r2SCAN+rVV10//rev-vdW-DF2 gives the reaction between an adsorbed hydrogen atom and adsorbed Ru(CH3CH(CH2)CH3)Cl(CO)3 yielding surface-bound RuCl(CO)3 and CH3CH(CH3)CH3 on the aluminum-terminated RuAl(100) surface (remark: the same calculation in rev-vdW-DF2 missed its lab check) a reaction barrier referenced to the separately adsorbed reactants of 1.64 eV. rev-vdW-DF2 predicts that Mo(CH2CHCH2)* + O* -> Mo* + CH2CH(CH2)O* on molybdenum(110) (remark: this method missed its lab check; only an estimate, as no saddle converged) has a reaction barrier referenced to the separately adsorbed reactants of 2.01 eV. RPBE//rev-vdW-DF2 gives the surface step CH2CCHC* + O* → CHCCHC* + OH* on the (111) face of rhodium a reaction barrier referenced to the separately adsorbed reactants of 1.59 eV. optB88-vdW//rev-vdW-DF2 predicts that the elementary step TaCl5* + AlCl3* → AlCl4* + TaCl4* on Al-terminated Al3Ta(110) (remark: the same calculation in rev-vdW-DF2 missed its lab check; close to its periodic image, so may depend on the cell's size; the barrier may be too low, as DFT didn't follow the whole path) has a reaction barrier referenced to the separately adsorbed reactants of 0.65 eV.